crystal; space group; method; remark; alloy formation enthalpy from the R3 parent compounds Zn3Al2Te6 and Cu3Al2Te6 [meV per atom]
triclinic Zn2CuAl2Te6; No. 1; GAM; doubtful: it includes the strain energy of another functional's geometry; 13.19